At the the study of doping limits (r2SCAN, against HSE06's band edges) level, orthorhombic barium lead oxide shows an n-type doping limit below the CBM of -2.13 eV and a p-type doping limit above the VBM of 1.10 eV.
According to the study of doping limits (r2SCAN, against HSE06's band edges), tetragonal SnGa4Sb2Te in I-42m, tetragonal has an n-type doping limit below the CBM of 0.35 eV and a p-type doping limit above the VBM of 0.10 eV.
At the the study of doping limits (r2SCAN+rVV10, against HSE06's band edges) level, triclinic ordered GeSe0.25S0.75 in P-1, triclinic shows an n-type doping limit below the CBM of 0.688 eV and a p-type doping limit above the VBM of -0.29 eV.
According to the study of doping limits (r2SCAN+rVV10, against HSE06's band edges), trigonal BiGeTe3 in P-31m, trigonal has an n-type doping limit below the CBM of 0.09 eV and a p-type doping limit above the VBM of -0.34 eV.
According to the study of doping limits (r2SCAN+rVV10, against HSE06's band edges), monoclinic Zn2HgS3 in Cc, monoclinic has an n-type doping limit below the CBM of 0.13 eV and a p-type doping limit above the VBM of -0.12 eV.
At the the study of doping limits (r2SCAN+rVV10, against HSE06's band edges) level, tetragonal AlInCu2Se4 in I-4, tetragonal shows an n-type doping limit below the CBM of 0.47 eV and a p-type doping limit above the VBM of -0.16 eV.
According to the study of doping limits (r2SCAN, against HSE06's band edges), chalcopyrite zinc tin diarsenide has an n-type doping limit below the CBM of -0.40 eV and a p-type doping limit above the VBM of -0.25 eV.
According to the study of doping limits (r2SCAN, against HSE06's band edges), TlCdCl3 in Pnma has an n-type doping limit below the CBM of 1.00 eV and a p-type doping limit above the VBM of 0.48 eV.
At the the study of doping limits (r2SCAN+rVV10, against HSE06's band edges) level, Na3As-type trisodium phosphide shows an n-type doping limit below the CBM of -0.626 eV.
According to the study of doping limits (r2SCAN, against HSE06's band edges), hexagonal ZnMg2BN3 in P63/mmc, hexagonal has an n-type doping limit below the CBM of 0.19 eV and a p-type doping limit above the VBM of -0.46 eV.
At the the study of doping limits (r2SCAN+rVV10, against HSE06's band edges) level, Ba4Sb4Se11 in Pnnm shows an n-type doping limit below the CBM of 0.472 eV.
At the the study of doping limits (r2SCAN, against HSE06's band edges) level, orthorhombic Ga2Ca5As6 in Pbam, orthorhombic shows an n-type doping limit below the CBM of -0.34 eV and a p-type doping limit above the VBM of -0.65 eV.